Calculated properties

The etch step (*O)2Si(OH)2 + HF(g) → (*O)SiF(OH)2 + *OH (HF breaking the Si-O back bond; once the site has reacted with 1 H2O) on amorphous SiO2 surface bearing 4.1 OH per square nanometer (initial coordination shell of the reacting Si: 4 O at 1.61, 1.63, 1.63 and 1.63 Å, scissile bond 1.63 Å, supercell area 1.45 nm²) was studied in HSE06-D3(BJ)//r2SCAN+rVV10 (remark: not checked against measurements; one patch of a glass that a learned potential made; one site of one small amorphous model; the surface is metastable, as it has a lower form), where its adsorption energy before reaction (negative if bound) equals -0.56 eV, its reaction energy (from the separated reactants to the product) equals -0.33 eV and its reaction energy (from the separated reactants to the product, at the best site found) equals -0.61 eV.
The reaction Si2H6(g) → Si2H5* + H* (dissociative adsorption) at the two atoms of one dimer (bare Si and bare Si) on clean Si(001)-(2×1) surface, ε_xx = ε_yy = +1.5% (cell cross-section 2.44 nm² parallel to the surface) was studied in r2SCAN+rVV10 (remark: not checked against measurements), where its adsorption energy before reaction (negative if bound) equals -0.63 eV and its reaction energy (from the separated reactants to the product) equals -2.57 eV.
The etch step (*Si)SiF3 + HF(g) → *SiH + SiF4(g) (HF breaking the last Si-Si back bond; once the site has reacted with 2 HF) on Si0.5Ge0.5(100)-2×1 capped with one H per dimer atom (Si site starting with three Si–F bonds (1.58, 1.59, 1.59 Å) and one Si–Si bond (2.33 Å), 1.22 nm² periodic cell) was studied in HSE06-D3(BJ)//r2SCAN+rVV10 (remark: not checked against measurements; one random arrangement of the alloy), where its adsorption energy before reaction (negative if bound) equals -0.25 eV, its reaction energy (from the separated reactants to the separated products) equals -1.32 eV, its reaction energy (from the separated reactants to the adsorbed products, before desorption) equals -1.63 eV and its desorption energy of the gaseous product equals 0.31 eV.